DFT (r2SCAN) run on a C vacancy near the interface of SiO2 on 4H-SiC(11-20), 2.2 Å into the 4H-SiC from interface 2, at a site bonded to 4 Si (remark: one site in one model; one charge is only metastable; the defect moves or rebonds away from this site; the same calculation in HSE06 missed its lab check) finished: defect level (0/-2) above EV of 4H-SiC = 2.86 eV
hybrid DFT (HSE06) run on interstitially incorporated H close to where the Al2O3 film meets the 4H-SiC(0001) substrate, 1.2 Å into the amorphous Al2O3 from interface 1, the Si face, (0001), of 4H-SiC against Al2O3, bonded to 1 O at charge +1, bonded to 2 Al at charge -1 (remark: one site in one model; the glass itself may hold the carrier; includes a wider rearrangement of the stack; its depth differs with its charge; this method missed its lab check) finished: defect level (+1/-1) above EV of 4H-SiC = 2.54 eV, depth of the +1/-1 charge transition level below the conduction band edge of 4H-SiC = 0.59 eV, defect level (+1/-1) above EV of a-Al2O3 = 4.27 eV, CTL (+1/-1) depth below the a-Al2O3 CBM = 1.17 eV